DFT results

According to HSE06 on r2SCAN geometries, the recoil ejection of F from the surface of fluorinated monoclinic HfO2(-111), with 18.3 F per nm² (kick along the outward normal to the F atom, which has 1 F-Hf bond to the surface and is outermost, 1.31 nm² cell at 0 K) (remark: not checked against measurements) has an unrelaxed binding energy of F (cost of removal as a neutral atom, all atoms fixed) of 6.90 eV.